DFT results

According to r2SCAN ΔSCF on r2SCAN+rVV10 geometries, an In atom (in C10H14InO4; bonded to 4 O, and to 2 O of the surface) of the adsorbed product of the step O-H* + In(acac)3 → O-In(acac)2* + Hacac on a-InGaZnO<sub>4</sub> with OH coverage of 6.9 nm⁻² (coverage 0.86 × 10¹⁴ cm⁻²) (remark: not checked against measurements; one small patch, and a learned potential made the glass; the surface is metastable, as it has a lower form; the product may have lower forms) has a core-level In 3d5/2 binding-energy shift (relative to In bonded to 6 O in gaseous In(acac)3) of -0.28 eV, an initial-state part of the In 3d5/2 shift (relative to In bonded to 6 O in gaseous In(acac)3) of 0.60 eV and a final-state (screening) part of the In 3d5/2 shift (relative to In bonded to 6 O in gaseous In(acac)3) of -0.88 eV.